Simulation summary

With r²SCAN+rVV10, we obtain for an O vacancy with added 2 H near the interface of amorphous HfO2 on monolayer WSe2 (2.0 Å into the amorphous HfO2 from interface 1) (remark: one site in one model; the passivant doesn't stay bonded at the defect; a nearby site is lower; a lower state of another sort isn't counted; an unsure charge correction; the same calculation in HSE06 missed its lab check) an ε(+4/+2) − E_VBM (monolayer WSe2) of 0.31 eV.
With RPBE at r²SCAN's lattice, we obtain for the Si_C–H_i pair in 4H-SiC (4H polytype, charge -1, Cs symmetry, local vibrational mode: the 2nd highest of 3) a harmonic vibrational wavenumber of 1427 cm^-1.
Calculations on the initial uptake of (1,3-cyclohexadiene)(p-cymene)ruthenium after the inhibitor (dimethylamino)trimethylsilane (100 Pa; a layer with a one-molecule gap in each cell wherever it stays, which leaves SiOCH with none) on bare Ru(0001) surface versus a methylated amorphous SiO2 surface used to model SiOCH, with 2.8 Si-CH3 and 1.4 OH per nm² (precursor at 10 Pa) with transition-state theory on optB88-vdW//r²SCAN+rVV10 (no better than guessing on published processes) (remark: r2SCAN+rVV10 missed its lab check on sticking probabilities; first steps on ideal surfaces, not a film's selectivity; one patch of a glass that a learned potential made; the limits are for a further step that takes 1 s or no time; the slab may have a lower form; this approach missed its lab check on selectivity; uptake on Ru(0001) may be too high; uptake on SiOCH may be too low) yield a minimum log10 ratio of the uptake rate on Ru(0001) to that on SiOCH at 150 °C of 5.0, a minimum log10 ratio of the uptake rate on Ru(0001) to that on SiOCH at 250 °C of 2.1, a minimum log10 ratio of the uptake rate on Ru(0001) to that on SiOCH at 350 °C of -0.2, an upper limit of log10(R_Ru(0001)/R_SiOCH) for uptake at 150 °C of 10.7, an upper limit of log10(R_Ru(0001)/R_SiOCH) for uptake at 250 °C of 12.5 and an upper limit of log10(R_Ru(0001)/R_SiOCH) for uptake at 350 °C of 13.7.
With r²SCAN-D4//ωB97X-D3(BJ), we obtain for the electron-induced loss of a singly charged fluorine cation from gas-phase InOF leaving neutral InO and 2 free electrons (remark: not checked against measurements) a 0 K thermochemical threshold energy of 21.63 eV.